DFT results

r2SCAN meta-GGA run on RuGd₂O₅ [C2/m, monoclinic] finished: cell volume per atom = 13.7 Å³/atom
r2SCAN meta-GGA run on FeMn₂N₂ (001) [I4/mmm, tetragonal] finished: surface energy σ = 1.15 J m⁻²
G0W0 with the Bethe-Salpeter equation (from r²SCAN) run on CaBe(CO3)2 [P-421m] finished: lowest G₀W₀-BSE excitation energy at Q = 0 = 6.33 eV, theoretical binding energy of the exciton associated with the optical gap = 2.75 eV
r2SCAN meta-GGA run on CrMoP₂ [P-6m2, hexagonal] finished: incompressibility = 94 GPa
r2SCAN meta-GGA run on Ir₂Sc₆B [Fm-3m, cubic] finished: magnetic moment per atom = 0.00 μ_B/atom
r²SCAN+rVV10 run on VNbS₆ (10-2) [Pm, monoclinic] (remark: may be polar) finished: surface energy σ = 0.32 J m⁻²
r²SCAN+U+rVV10 run on Fe₃TeI₄ [Pc, monoclinic] finished: density = 5.24 g/cm3, decomposition energy (negative if stable) = 99 meV atom⁻¹, Fermi-level density of states = 0.14 per eV per atom
r2SCAN meta-GGA run on SrHgHf2O6 [Cmcm] finished: magnetic moment per atom = 0.00 μ_B/atom